crystal, case, method, remark, result
α-cristobalite SiO2(101) with a single-silanol density of 4.9 nm⁻², "reaction O-SiMe2(OMe)* + H2O → O-SiMe2(OH)* + MeOH (co-reactant's ligand exchange; following O-H* + SiMe2(OMe)2 → O-SiMe2(OMe)* + MeOH; the grafted Si is bonded to one O of the surface), 1.63 nm² cell", HSE06-D3(BJ)//r²SCAN+rVV10, -, "calculated electronic gap of the thin slab model with its surface states prior to the reaction step 7.08 eV; highest occupied orbital energy E_HOMO of the unreacted slab (vacuum level at zero) -8.10 eV; E_LUMO of the slab vs. vacuum (before the step) -1.01 eV; calculated E_gap (thin slab, incl. surface states, TS) 6.04 eV; calculated thin-slab band gap with surface states for the product surface after any gaseous product has desorbed 7.06 eV; highest occupied level of the slab relative to the vacuum level after the reaction and removal of any gaseous product -8.26 eV"
amorphous Si3N4 with 4.3 NH2 and 4.3 NH per nm², "etch step (*N)2SiF2 + HCl(g) → (*N)SiClF2 + *NH (HCl breaking the Si-N back bond; once the site has reacted with 1 HF), at the Si that starts bonded to F at 1.59, F at 1.60, N at 1.71 and N at 1.73 Å, whose 1.71 Å bond breaks, 1.16 nm² cell", HSE06-D3(BJ)//r²SCAN+rVV10, "one patch of a glass that a learned potential made; one site of one small amorphous model; the surface is metastable, as it has a lower form", "calculated thin-slab bandgap (before the etch step, surface states included) 4.60 eV; slab valence band maximum (VBM) including surface states, relative to vacuum, before reaction -5.65 eV; energy of the lowest unoccupied state of the initial slab, referenced to vacuum -1.05 eV"